DFT results

Cr3Fe2O12 in P21/c | DFT-PBEsol (remark: not the ground state) | volume: 14.5 Å³/atom
In5Ni2Zr in I4/mmm, +1% isotropic strain within the (001) plane | DFT-PBEsol | volume: 18.5 Å³/atom